First-principles data

Formula & Space group & Method & Result \\
\hline
Hf$_6$NiGa$_2$ & P-62m, No. 189 & PET-OMat-S (machine-learned potential) & shear modulus (Hill average) 50.44 GPa; Young's modulus (Hill average) 132.0 GPa; elastic constant C11 184.4 GPa; elastic constant C12 76.86 GPa; elastic constant C13 95.93 GPa; elastic constant C33 132.4 GPa \\
Hg3STeSe & P21 & PBEsol & shear modulus (Hill average) 14.02 GPa; Young's modulus (Hill average) 38.45 GPa; highest zone-centre vibration of the computed cell 256.7 cm⁻¹; energy of mixing from Hg3SSe2 and Hg3STe2 in the Cmc21 structure 2.278 meV/atom; Poisson's ratio (Hill average) 0.372; longitudinal speed of sound in a polycrystal 2.942 km/s \\